{"formula": "Si3Al5", "sg": "Cmmm", "xc": "PBEsol", "remark": "doubtful", "density of states within about 0.2 eV of the Fermi energy [states/eV per atom]": 0.382}
{"formula": "Na3TiF7", "sg": "R3m", "xc": "PBEsol", "mean high-frequency relative permittivity": 2.183, "directionally averaged long-wavelength refractive index": 1.478, "birefringence n∥ − n⊥ relative to the optic axis": 0.009}
{"formula": "ordered Cs0.5Rb0.5CaSb", "sg": "P4mm", "xc": "PET-MAD-S 1.6 (machine-learned potential)", "C44 [GPa]": 7.49, "νH": 0.255, "polycrystalline P-wave velocity [km/s]": 3.017, "speed of sound (shear waves, polycrystal) [km/s]": 1.731, "θD^el [K]": 164.4}
{"formula": "CaCdH2O2F2", "sg": "Pm", "xc": "HSE06", "remark": "doubtful: it includes the strain energy of another functional's geometry", "ΔH_mix relative to CaHOF (Pmn21) and CdHOF (Pmn21) [meV atom⁻¹]": -1.387}
{"formula": "Sc2GeTe4", "sg": "R-3m", "xc": "r2SCAN+D3(BJ)", "density of states within about 0.2 eV of the Fermi energy [states/eV per atom]": 0.738}
{"formula": "LiSr2NTe", "sg": "P4/mmm", "xc": "LDA", "formation energy per atom [eV per atom]": -1.14}
{"formula": "ordered Al0.25Ga0.75OF", "sg": "P-6m2", "xc": "vdW-DF2", "bulk elastic modulus [GPa]": 141}
{"formula": "Hf2SnSSe5", "sg": "P3m1", "case": "[11-20] axis strained uniaxially by +2.4%", "xc": "r2SCAN+D3(BJ)", "lattice parameter a [Å]": 3.763, "c lattice constant [Å]": 18.45, "ρ [g/cm^3]": 6.535, "average nearest-neighbour interatomic distance [Å]": 2.644, "minimum first-shell coordination distance d_min of Sn [Å]": 2.681, "distance from tin to the furthest atom in its first coordination sphere [Å]": 2.712}